Ti in place of Ni at the interface of NiSi0.5Ge0.5(10-1) on Si0.5Ge0.5(111), 1.88×10¹⁴ per cm² / DFT-r2SCAN (remark: a lone dopant may differ; an idealized interface; this method failed its lab check) / n-type Schottky barrier Φ<sub>Bn</sub>: 0.53 eV / Schottky barrier height to p-type material, φ<sub>Bp</sub>: 0.07 eV